With r²SCAN+rVV10, we obtain for GeNb$_3$C$_3$Sn [Pmm2] an average volume per atom of 16.8 A^3/atom.

Calculations on SrNiCu$_2$ [R3m] with PET-OMat-S (machine-learned potential) yield an average volume per atom of 19.4 A^3/atom.